PBEsol run on Ir5Ge7 [I4mm], neutral Ge vacancy (site 1 of 3), 36-atom cell finished: average DOS within approximately ±0.4 eV of the Fermi level = 0.369 states/eV per atom
r2SCAN+rVV10 run on YHf2Ni9 [C2/m], neutral antisite Hf on the Ni sublattice (site 3 of 3), 36-atom cell finished: average DOS within approximately ±0.4 eV of the Fermi level = 0.793 states/eV per atom
PBEsol run on Pt6Al5In3Si [R3] finished: average DOS within approximately ±0.4 eV of the Fermi level = 0.196 states/eV per atom, VRH shear modulus G = 62.47 GPa, Hill-averaged Young's modulus = 165.2 GPa, maximum phonon frequency at Γ (simulation cell) = 336.1 cm^-1, ΔE_mix vs. R-3 Pt6In8Si and R-3 Pt6Al8Si = 49.88 meV/atom, VRH Poisson's ratio = 0.322
LDA run on CaLa3Se4 [Cmmm], neutral Se interstitial, 32-atom cell finished: average DOS within approximately ±0.4 eV of the Fermi level = 0.468 states/eV per atom